Calculated properties

As on N's site in beta-Si3N4 (P63/m) (on the N site with 3 Si neighbours at a mean 1.74 Å, net spin 0 μB at charge -2 and 1 μB at charge -3) was studied in DFT-HSE06 (remark: it has rearranged away from the named sites; one charge is never the lowest (negative U)), where its configuration coordinate displacement ΔQ for the -2/-3 transition equals 5.20 amu^½ Å and its largest single-atom relaxation between charge states -2 and -3 equals 0.44 angstrom.

Within DD-r2SCAN, a vacancy of Si in diamond cubic Si (Fd-3m) (net spin 1 μB at charge -1 and 0 μB at charge -2) (remark: the spin is unsure) is found to have a configuration coordinate displacement ΔQ for the -1/-2 transition of 6.40 amu^½ Å and a largest single-atom relaxation between charge states -1 and -2 of 0.84 angstrom.

Within DFT-r2SCAN, Zr on Hf's site in monoclinic HfO2 (P21/c) (net spin 0 μB at charge 0 and 1 μB at charge -1) (remark: one charge would lose its carrier to a band) is found to have a configuration coordinate displacement ΔQ for the 0/-1 transition of 1.26 amu^½ Å and a largest single-atom relaxation between charge states 0 and -1 of 0.13 angstrom.

Within HISS, the vacancy-boron pair (V_C–B_Si) in 4H-SiC (C_h–Si_k site pair, total magnetization 1 μ_B (q = 0) and 0 μ_B (q = -1)) is found to have a configuration coordinate displacement ΔQ for the 0/-1 transition of 1.77 amu^½ Å and a largest single-atom relaxation between charge states 0 and -1 of 0.23 angstrom.